According to r2SCAN+rVV10, the reaction [C4H11O3Si]* + HfCl4 → Cl* + [C4H11O3Si]HfCl3* at a full inhibitor layer of butyltrihydroxysilane (bound by Si(nBu)(OH)3 → SiC4H11O3* + ½ H2; 5.1 per nm²), less one molecule per cell, on clean (0001) facet of Ru (1.57 nm² supercell) (remark: the reference layer relaxed to a lower form) has a reacting Hf···O separation at the transition state of 2.76 angstrom, a reacting Hf···Cl separation at the transition state of 2.69 angstrom and a reacting Cl···Ru separation at the transition state of 3.54 angstrom. At the transition-state theory on optB88-vdW//r2SCAN+rVV10 level, the reaction HfCp(NMe2)3 → Hf(C5H5)(NMe2)2* + NMe2* (HfCp(NMe2)3 = (cyclopentadienyl)tris(dimethylamido)hafnium) at a full inhibitor layer of (dimethylamino)dimethyl(octyl)silane (bound by SiMe2(nOct)(NMe2) → SiC12H28N* + ½ H2; 1.3 per nm²) on clean (111) facet of Cu (1.48 nm² surface unit cell, gas-phase pressure of 10 Pa) (remark: not checked against measurements; an unconfirmed saddle; the product can fall back, so it assumes a further step that takes 1 s; with estimated vibrations) shows a log10 of the site-normalised net rate (s⁻¹) at 150 °C, parallel reactions not considered of -33.9, a log10 of the site-normalised net rate (s⁻¹) at 250 °C, parallel reactions not considered of -30.7 and a log10 of the site-normalised net rate (s⁻¹) at 350 °C, parallel reactions not considered of -28.5. According to transition-state theory on r2SCAN+rVV10, bis(ethylbenzene)molybdenum adsorbed on alpha-cristobalite SiO2(101) with a surface Cl concentration of 4.9 atoms nm⁻² (1.63 nm² surface unit cell, gas-phase pressure of 10 Pa) (remark: not checked against measurements) has a log10 θ_mol,eq (fractional, non-reactive) at 250 °C of -8.8. At the transition-state theory on r2SCAN+rVV10 level, the reaction Hf(MeCp)2Me2 → C14H19Hf* + H* (by C-H scission; Hf(MeCp)2Me2 = dimethylbis(methylcyclopentadienyl)hafnium) at a full inhibitor layer of acetic acid (bound by AcOH → C2H3O2* + ½ H2; 7.4 per nm²), less one molecule per cell, on bare W(110) (1.48 nm² cell, gas at 10 Pa) (remark: not checked against measurements; with estimated vibrations) shows a log10 of the reactive uptake coefficient at 250 °C of -25.3. According to ωB97M-V//r2SCAN+rVV10, HfCl4 adsorbed on a full inhibitor layer of aniline (bound by aniline → aniline*; 3.3 per nm²), less one molecule per cell, on a-HfO2 (F coverage: 6.7 nm⁻²) (1.19 nm² supercell) (remark: not checked against measurements; includes a rearrangement of the surface; it binds more strongly between the inhibitors; one patch of a glass that a learned potential made; the slab has a lower form) has an energy change on adsorption of the intact molecule (negative if bound) of -1.54 eV. At the transition-state theory on rev-vdW-DF2//r2SCAN+rVV10 level, the reaction MoCl5 → MoCl5* (between the inhibitors) at a full inhibitor layer of benzenethiol (bound by PhSH → C6H5S* + ½ H2; 2.8 per nm²) on clean TiN(100) (1.78 nm² surface unit cell, gas-phase pressure of 10 Pa) (remark: not checked against measurements; a lower path may exist; from a constrained structure, not a true saddle; the inhibitors move aside, over an unknown barrier; the top may be a constrained point on the way into the layer; with estimated vibrations) shows a lg(k/s⁻¹) for the reaction starting from the adsorbed state, 400 °C of -0.7.